{"compound": "Ti4Ta4CN7", "space_group": "Amm2", "method": "MACE-MPA-0 (machine-learned potential)", "formation energy per atom [eV atom⁻¹]": -1.31}
{"compound": "PtOS", "space_group": "P3m1", "method": "vdW-DF", "formation energy per atom [eV atom⁻¹]": -0.49}
{"compound": "In8P3As5", "space_group": "Amm2", "method": "DFT-PBEsol", "formation energy per atom [eV atom⁻¹]": -0.19}
{"compound": "CrMoNi6", "space_group": "Pmm2", "method": "SCAN", "remark": "doubtful: it includes the strain energy of another functional's geometry", "formation energy per atom [eV atom⁻¹]": -0.01}
{"compound": "Sc4HfZrO10", "space_group": "Amm2", "method": "DFT-PBE", "remark": "doubtful: it includes the strain energy of another functional's geometry", "formation energy per atom [eV atom⁻¹]": -3.56}
{"compound": "MgCu3O4", "space_group": "P3m1", "method": "DFT-PBEsol", "formation energy per atom [eV atom⁻¹]": -0.96}
{"compound": "CdZn3Se4", "space_group": "R3m", "method": "DFT-PBE", "formation energy per atom [eV atom⁻¹]": -0.67}
{"compound": "VNbMo2O10", "space_group": "P4mm", "method": "LAK", "remark": "doubtful: it includes the strain energy of another functional's geometry", "formation energy per atom [eV atom⁻¹]": -2.45}
{"compound": "W2ZrSi2", "space_group": "I4/mmm", "method": "DFT-PBE", "remark": "doubtful: it includes the strain energy of another functional's geometry", "formation energy per atom [eV atom⁻¹]": -0.24}
{"compound": "CdSnZn2O4", "space_group": "C2/m", "method": "SevenNet-l3i5 (machine-learned potential)", "formation energy per atom [eV atom⁻¹]": -1.05}
{"compound": "HfRuTi2O8", "space_group": "P2", "method": "DFT-PBEsol", "remark": "doubtful: it includes the strain energy of another functional's geometry", "formation energy per atom [eV atom⁻¹]": -2.70}
{"compound": "K5Sr2Sb3", "space_group": "I4/mmm", "method": "PBE+D3(BJ)", "remark": "doubtful: it includes the strain energy of another functional's geometry", "formation energy per atom [eV atom⁻¹]": -0.61}
{"compound": "NaMnMo2O8", "space_group": "C2/c", "method": "PBE+U", "formation energy per atom [eV atom⁻¹]": -2.07}
{"compound": "Ca2TlTaO6", "space_group": "P4/mmm", "method": "rev-vdW-DF2", "remark": "doubtful: it includes the strain energy of another functional's geometry", "formation energy per atom [eV atom⁻¹]": -2.34}
{"compound": "zinc-blende niobium nitride", "method": "DFT-PBE", "formation energy per atom [eV atom⁻¹]": -0.74, "experimental value": "NbN (phase not stated): formation enthalpy = -59 kcal/mol, or -1.28 eV/atom (298 K)"}
{"compound": "In2Ga3As3P2", "space_group": "R3m", "method": "PET-OMat-S (machine-learned potential)", "formation energy per atom [eV atom⁻¹]": -0.29}
{"compound": "ZrPtSi4", "space_group": "Amm2", "method": "DFT-PBEsol", "formation energy per atom [eV atom⁻¹]": -0.36}
{"compound": "Zn5SeTe4", "space_group": "C2/m", "method": "revPBE", "formation energy per atom [eV atom⁻¹]": -0.24}
{"compound": "Sn8S3Se5", "space_group": "C2/m", "method": "DFT-r2SCAN", "formation energy per atom [eV atom⁻¹]": -0.40}
{"compound": "GaAlN2", "space_group": "Cm", "method": "DFT-r2SCAN", "remark": "doubtful: it includes the strain energy of another functional's geometry", "formation energy per atom [eV atom⁻¹]": -1.13}
{"compound": "LiTaNCl", "space_group": "P-6m2", "method": "revPBE", "remark": "doubtful: it includes the strain energy of another functional's geometry", "formation energy per atom [eV atom⁻¹]": -0.56}
{"compound": "BaSrZr2Te6", "space_group": "P-6m2", "method": "DFT-PBEsol", "formation energy per atom [eV atom⁻¹]": -1.09}
{"compound": "Pb2ZrTiO6 (PZT 50/50)", "space_group": "Pmm2", "method": "revPBE", "remark": "doubtful: it includes the strain energy of another functional's geometry", "formation energy per atom [eV atom⁻¹]": -2.25}
{"compound": "EuCu4P12", "space_group": "Im-3", "method": "PBE+U", "formation energy per atom [eV atom⁻¹]": -0.13}
{"compound": "TiTaC2", "space_group": "Imma", "method": "DFT-PBEsol", "formation energy per atom [eV atom⁻¹]": -0.85}
{"compound": "Mo2Ru2CN3", "space_group": "P3m1", "method": "DFT (LDA)", "remark": "doubtful: it includes the strain energy of another functional's geometry", "formation energy per atom [eV atom⁻¹]": -0.01}
{"compound": "Ga3InO6", "space_group": "Cm", "method": "DFT-PBE", "formation energy per atom [eV atom⁻¹]": -1.76}
{"compound": "Fe2PI", "space_group": "P-6m2", "method": "PW91", "remark": "doubtful", "formation energy per atom [eV atom⁻¹]": 0.07}
{"compound": "In5GaP3As3", "space_group": "Cm", "method": "rSCAN", "remark": "doubtful: it includes the strain energy of another functional's geometry", "formation energy per atom [eV atom⁻¹]": -0.39}
{"compound": "Cs2Se (cesium selenide)", "space_group": "P2_1/c", "method": "PET-OMAD-S (machine-learned potential)", "formation energy per atom [eV atom⁻¹]": -1.09}
{"compound": "MgCd2SSe2", "space_group": "Imm2", "method": "PET-OMat-S (machine-learned potential)", "formation energy per atom [eV atom⁻¹]": -0.86}
{"compound": "Sn2CSi", "space_group": "P3m1", "method": "LAK", "remark": "doubtful: it includes the strain energy of another functional's geometry", "formation energy per atom [eV atom⁻¹]": 0.74}